Simulation summary

With r²SCAN, we obtain for N at an interstitial site (Nᵢ) in sapphire (Al₂O₃) (μ_tot(q = +1) = 2 μB, μ_tot(q = 0) = 1 μB) (remark: the same atoms are lower as another defect; such energies were too low in their lab check) a vertical emission energy if radiative (electron capture at charge +1) of 3.82 eV, a vertical photoionization energy (electron release from charge 0) of 6.78 eV, a vertical emission energy if radiative (hole capture at charge 0) of 0.38 eV and a vertical photoionization energy (hole release from charge +1) of 3.34 eV. With r²SCAN, we obtain for an O atom (bonded to 2 Ga and 1 Zn; 3.24 Å from the defect) at interstitial H (charge -1; as H on metal; nearest metals Zn at 1.7 Å, Zn at 1.7 Å, Ga at 2.6 Å, Ga at 3.0 Å and Zn at 3.6 Å) in amorphous In-Ga-Zn oxide (In:Ga:Zn = 1:3:2) (remark: not checked against measurements; a learned potential made the glass; usually not the lowest form at this charge; without the cell's charged background, about 0.2 eV higher per unit of positive charge; with the core hole its sign may differ) an initial-state O 1s binding-energy shift (relative to its element's mean in the defect-free film) of 0.09 eV and an initial-state O 1s binding-energy shift (relative to the same atom without the defect) of 0.14 eV.